At the PBEsol level, substitutional Fe (Mo site) at the mixed-character 1/2⟨111⟩ dislocation with 71° between line and Burgers vector in Mo (molybdenum) (space group Im3̄m) (b = 1/2⟨111⟩, ξ ∥ ⟨111⟩, (110) glide plane, defect repeated periodically every 8.1 Å along the line) (remark: the same calculation in r2SCAN missed its lab check in other metals) shows an Eb to the dislocation, positive if attractive of 1.04 eV. According to PBEsol, Sb on Au's site at the 1/2⟨110⟩ 60° dislocation in Au (space group Fm-3m) (Burgers vector 1/2⟨110⟩, line along ⟨110⟩, glide plane (111), one defect per 8.7 Å of line) (remark: the same calculation in r2SCAN missed its lab check in other metals) has an Eb to the dislocation, positive if attractive of 0.35 eV. At the r2SCAN level, Si-site Mg impurity at the basal 90° Shockley partial dislocation with C core in SiC (silicon carbide) (space group P6₃mc) (4H polytype, Burgers vector 1/3⟨1-100⟩, line along ⟨11-20⟩, glide plane (0001), core structure: glide set, with the single-period reconstruction, one defect per 12.3 Å of line) (remark: this method missed its lab check in Si) shows a binding energy to the dislocation (positive = attractive) for a mid-gap Fermi level, charge state -1 at the core and -2 in the bulk of 0.93 eV, a defect–dislocation binding energy for q = 0, positive for attraction of 1.95 eV, a defect–dislocation binding energy for q = -1, positive for attraction of 1.35 eV and a defect–dislocation binding energy for q = -2, positive for attraction of 0.99 eV. At the r2SCAN level, Na interstitial at the Zn-core 30° Shockley partial dislocation in ZnTe (zinc telluride) (space group F4̄3m) (Burgers vector 1/6⟨112⟩, line along ⟨110⟩, glide plane (111), core structure: glide set, unreconstructed, one defect per 17.3 Å of line) (remark: this method missed its lab check in Si; the core shifts or is rebuilt, so it depends on the defects' spacing; includes the potential of a charged line, which depends on the cell) shows a defect–dislocation binding energy at EF = EV + 0.44 eV, positive for attraction of -0.07 eV and a defect–dislocation binding energy at EF = EV + 1.04 eV, positive for attraction of 0.70 eV.